Compound & System & Functional & Remark & Molecular adsorption energy (negative if bound) [eV] \\
\hline
clean Mo(110) & H2 adsorbed on a full inhibitor layer of trimethoxy(propyl)silane (bound by Si(nPr)(OMe)3 → SiC5H13O2* + CH2O* + ½ H2; 2.0 per nm²), 1.54 nm² of surface per supercell & rev-vdW-DF2//r2SCAN+rVV10 & r2SCAN+rVV10 missed its lab check on layers' densities and losses & -0.05 \\
amorphous WO3 with 4.1 OH per nm² (a model of tungsten's native oxide), carrying the product of Ru(PhEt)(Et-chd) → Ru(PhEt)* + Et-chd & H2 adsorbed, 1.46 nm² of surface per supercell & r2SCAN+rVV10 & not checked against measurements; one patch of a glass that a learned potential made; the precursor's own reaction is doubtful & -0.10 \\
a-Ta₂O₅ (4.7 OH nm⁻²) bearing O-Mo(C₆H₆)(C₆H₆·H)* from O-H* + Mo(C₆H₆)₂ → O-Mo(C₆H₆)(C₆H₆·H)* & H2 adsorbed, 1.27 nm² of surface per supercell & ωB97M-V//r2SCAN+rVV10 & not checked against measurements; one patch of a glass that a learned potential made; the slab has a lower form & -0.09 \\
clean W(110) & (cyclopentadienyl)trimethoxohafnium adsorbed on a full inhibitor layer of aniline (bound by aniline → C6H6N* + ½ H2; 2.7 per nm²), 1.48 nm² of surface per supercell & optB88-vdW//r2SCAN+rVV10 & not checked against measurements & -1.04 \\
bare Ge(100), with buckled dimers (p(2×2)) & Si2H6 adsorbed, 1.28 nm² cell & optB88-vdW//r2SCAN+rVV10 & not checked against measurements & -0.56 \\
amorphous SiO₂ with 4.1 OH per 100 Å² of surface & tetrakis(dimethylamido)hafnium adsorbed on a full inhibitor layer of octylphosphonic acid (bound by OctPO3H2 + OH* → PC8H18O3* + H2O; 4.1 per nm²), less one molecule per cell,, 1.45 nm² of surface per supercell & rev-vdW-DF2//r2SCAN+rVV10 & not checked against measurements; one patch of a glass that a learned potential made; the reference layer relaxed to a lower form; the slab has a lower form & -0.72 \\
bare TiN(100) slab & H2 adsorbed on a full inhibitor layer of HCOOH (bound by HCOOH → CHO2* + ½ H2; 5.6 per nm²), 1.78 nm² of surface per supercell & RPBE//r2SCAN+rVV10 & r2SCAN+rVV10 missed its lab check on layers' densities and losses & 0.00 \\
amorphous Al₂O₃ with 7.2 OH per 100 Å² of surface & MoCl5 adsorbed on a full inhibitor layer of 1,2-ethanedithiol (bound by ethanedithiol + OH* → C2H5S2* + H2O; 2.7 per nm²), 1.11 nm² of surface per supercell & optB88-vdW//r2SCAN+rVV10 & not checked against measurements; one patch of a glass that a learned potential made; the reference layer relaxed to a lower form; the slab has a lower form & -1.46 \\